Computed values

DFT-LDA run on Fe2Li2PAs (Cmm2, no. 35), neutral Fe on the P site (Fe_P), under +1% of biaxial strain in the (110) plane, 24-atom cell finished: density of states within about 0.4 eV of the Fermi level = 0.675 states/eV per atom, spin polarisation near the Fermi level = -9.99 %, net spin moment of the cell = 6.817 μB, largest spin moment on one atom = 2.507 μB
r2SCAN meta-GGA run on 2H-VTe2 finished: density of states at the Fermi level = 0.145 states/eV per atom, spin polarisation near the Fermi level = 44.84 %, largest spin moment on one atom = 1.168 μB
HSE06@PBE run on ZnNa2GeO4 (C2/m, no. 12) finished: calculated smallest direct gap = 3.642 eV
DFT (PBEsol) run on MnP-type PtSi (010) surface, 9.0 Å film finished: mean distance to the nearest neighbour = 2.384 Å, distance between the film's outermost nuclei = 7.185 Å, shortest distance between two atoms = 2.341 Å
DFT-LDA run on intermetallic Ta2V (001) surface (Fmmm, no. 69), 19.9 Å film finished: density of states within about 0.2 eV of the Fermi level = 1.354 states/eV per atom
SevenNet-l3i5 (machine-learned potential) run on hafnium tantalum silicide (HfTaSi) (Ima2, no. 46), (010)-oriented surface, 6.3 Å film finished: surface energy = 2.39 J/m2
r2SCAN meta-GGA run on Hf3CN2 (P-3m1, no. 164), S substituting for N (S_N), 1 in 8 finished: density of states within about 0.4 eV of the Fermi level = 0.243 states/eV per atom
WC run on Si (C2/m, no. 12), Bi at a substitutional site (Bi_Si) (site 2 of 4), 1 in 32 finished: calculated gap between filled and empty levels = 0.000 eV
DFT (PBEsol) run on barium zirconium titanium oxide (Ba3ZrTi2O9) (P-3m1, no. 164) finished: energy of formation = -3.31 eV/atom
MACE-MPA-0 (machine-learned potential) run on Nb2As3P (C2/m, no. 12) finished: volume = 17.6 Å³/atom
r2SCAN meta-GGA run on hafnium tin molybdenum sulfide (HfSnMoS6), Ga substituting for Sn (Ga_Sn) in a sheet, 1 in 4 finished: net spin moment of the cell = 1 μB
MACE-MPA-0 (machine-learned potential) run on AlIn2PAs2 (Cm, no. 8), neutral missing P atom (v_P), 36-atom cell, from the pure elements finished: defect formation energy = 2.33 eV
r2SCAN meta-GGA run on titanium tungsten oxide (TiWO4) (I-4m2, no. 119), (100)-oriented surface, 3.9 Å film finished: surface energy = 0.89 J/m2
DFT-LDA run on K2PtCl6-type WRb2Cl6 (remark: doubtful: the average over energy may be far from the value at the Fermi level itself, and can even change the other way) finished: density of states within about 0.4 eV of the Fermi level = 0.764 states/eV per atom
GLLB-SC run on Cd2AsPSe6 (R3, no. 146) finished: mean electron mass = 0.21 m_e
PBE+D3 run on Hg3O2Cl2 (010) surface (P2_1/c, no. 14), 10.6 Å film (remark: doubtful: the cells may differ in a second way, such as a distortion that only some of them made, so their differences needn't come from the stated change) finished: ionization energy = 6.89 eV
SevenNet-l3i5 (machine-learned potential) run on gallium aluminum oxide (GaAlO3) (R3c, no. 161), Ge substituting for Al (Ge_Al), 1 in 8 finished: substitution energy = 4.75 eV
HSE06@PBE run on GeSi5N8 (Pm) finished: calculated widest gap near the Fermi level = 5.718 eV, calculated gap between filled and empty levels = 5.718 eV
DFT (PBEsol) run on Ga2PSb (R3m), (11-20) surface, 6.1 Å film finished: work function = 4.84 eV
DFT (PBEsol) run on Cd3SSe2 (11-20) surface (P-3m1, no. 164), 5.9 Å film finished: mean distance to the nearest neighbour = 2.713 Å, distance between the film's outermost nuclei = 3.980 Å, shortest distance between two atoms = 2.642 Å
DFT (PBE) run on potassium telluride (K5Te3) (I4/m, no. 87), neutral missing K atom (v_K) (6-fold site), 32-atom cell, K-rich finished: defect formation energy = 1.60 eV
DFT-LDA run on copper gallium bromide (CuGaBr4) (C2/m, no. 12) (remark: doubtful: it includes the strain energy of another functional's geometry) finished: energy of formation = -0.83 eV/atom
DFT (PBEsol) run on SnPbCs2ICl5 (Pmmm, no. 47) finished: calculated band gap = 1.11 eV
r2SCAN meta-GGA run on δ-WN (11-20) surface (P-6m2, no. 187), 8.6 Å film finished: density of states within about 0.2 eV of the Fermi level = 0.446 states/eV per atom
r²SCAN+D3(BJ) run on Pt3HfS3Se5 (Pm, no. 6), freestanding sheet, 2 layers finished: cleavage energy = 0.40 J/m2
vdW-DF-cx run on hafnium tin sulfide (HfSnS4) (P-3m1, no. 164), Nb substituting for Hf (Nb_Hf), 1 in 4 (remark: doubtful) finished: calculated widest gap near the Fermi level = 0.527 eV
DFT (PBE) run on SnGeC2 (P3m1, no. 156), Al substituting for Ge (Al_Ge) (site 2 of 2), 1 in 8 finished: substitution energy = -0.22 eV
rev-vdW-DF2 run on MnTiS2Br2 (Pmm2), sheet, 1 layer finished: mean distance to the nearest neighbour = 2.476 Å, height between the outermost atoms = 5.579 Å, lattice constant a = 3.539 Å, lattice constant b = 4.876 Å
SevenNet-0 (machine-learned potential) run on lead zirconium titanium oxide (Pb2ZrTiO6) (Pm, no. 6), F substituting for O (F_O) (next to 2 Zr), 1 in 18 finished: substitution energy = -0.80 eV
r²SCAN+SOC run on tungsten boride (WB4) (Immm, no. 71), Si substituting for B (Si_B), under +1.5% of biaxial strain in the (001) plane, 1 in 32 (remark: doubtful: it includes the strain energy of another functional's geometry) finished: substitution energy = 1.21 eV
MACE-MPA-0 (machine-learned potential) run on Mo3Ru (Fm-3m) finished: shear modulus (Hill average) = 43.34 GPa, Young's modulus (Hill average) = 123.5 GPa, Poisson's ratio (Hill average) = 0.425, longitudinal speed of sound in a polycrystal = 5.576 km/s, transverse speed of sound in a polycrystal = 2.019 km/s, elastic Debye temperature = 275.7 K
DFT-LDA run on zirconium ruthenium silicide (ZrRuSi) (P-62m, no. 189) (remark: doubtful: it includes the strain energy of another functional's geometry) finished: energy of formation = -0.95 eV/atom